Within DFT (PBE), the (101̄0) surface plane of hcp Os (film thickness 11.9 Å) is found to have a work function of 5.10 eV. Measurements on it find a work function of 5.34 eV (single crystal, (10-10) face).
Within PBE+D3(BJ), the (100) surface plane of θ-Al₂O₃ (film thickness 11.6 Å) is found to have an electron affinity of 2.60 eV. In the lab, Al2O3 (amorphous) shows an electron affinity of 3 eV.
Within DFT (PBE), the lanthanum indium chloride La₃In₄Cl (space group I4/mcm, no. 140) (remark: doubtful: it includes the strain energy of another functional's geometry) is found to have an energy of formation of -0.86 eV per atom.
Within PBE+D3(BJ), a La dopant on a K site (La_K) in KAu₄Sn₂ intermetallic (space group I4/mcm, no. 140) (substituted fraction x = 1/4) (remark: doubtful: it includes the strain energy of another functional's geometry) is found to have a substitution energy of -0.92 eV.
The (111) surface plane of Co (space group Fm3̄m, no. 225) (film thickness 4.0 Å) was studied in DFT (PBE), where its net moment equals 1.67 μB per atom.
Within DFT-LDA, HfSiC2 (space group P3m1) is found to have a volume of 12.7 Å³ per atom.
Within PET-MAD-S 1.6 (machine-learned potential), the (100) surface plane of W₂Mo₃ intermetallic (space group C2/m, no. 12) (film thickness 19.2 Å) is found to have a surface energy of 3.28 J/m².
An ultrathin sheet of alpha-PbO (space group P4/nmm, no. 129) (4 layers thick) was studied in HSE06@PBE, where its computed band gap equals 2.26 eV. As measured, bulk PbO (α-PbO litharge, tetragonal, P4/nmm) has a band gap of 1.92 eV.
B2 RhAl (space group Pm3̄m, no. 221) was studied in r2SCAN meta-GGA, where its bulk modulus equals 215 GPa.
A Ge dopant on an Al site (Ge_Al) in spinel-type Fe₂AlO₄ (substituted fraction x = 1/4) was studied in DFT (PBEsol), where its density of states within about 0.4 eV of the Fermi level equals 0.430 states/eV per atom, its spin polarisation near the Fermi level equals -81.86 %, its net spin moment of the cell equals 35 μB and its largest spin moment on one atom equals 3.760 μB.
Cs2ZnCdCl3Br3 (space group P3m1) was studied in DFT (PBE), where its volume equals 33.8 Å³ per atom.
the scandium aluminum nitride ScAlN₂ (space group Pmmn, no. 59) was studied in DFT-LDA, where its density equals 4.322 g/cm³, its mean distance to the nearest neighbour equals 2.060 Å, its lattice constant a equals 2.983 Å, its lattice constant b equals 4.327 Å, its lattice constant c equals 5.951 Å and its mean distance from Al to its 6 nearest neighbours equals 2.080 Å.
Within SevenNet-l3i5 (machine-learned potential), NiIr₃ intermetallic (space group Pm3̄m, no. 221) is found to have an energy of formation of 0.02 eV per atom.
A neutral Bi-site vacancy (V_Bi) in half-Heusler YPtBi (24-atom supercell, referenced to the pure elements) was studied in LAK (remark: doubtful: it includes the strain energy of another functional's geometry), where its defect formation energy equals 2.57 eV.
the cadmium mercury sulfide CdHgS₂ (space group R3m, no. 160) was studied in DFT (PBE), where its volume equals 26.5 Å³ per atom.
Within DFT-LDA, the (112̄0) surface plane of cadmium zinc telluride Cd₂ZnTe₃ (space group P3m1, no. 156) (film thickness 4.6 Å) (remark: doubtful: it includes the strain energy of another functional's geometry) is found to have a surface energy of 0.37 J/m².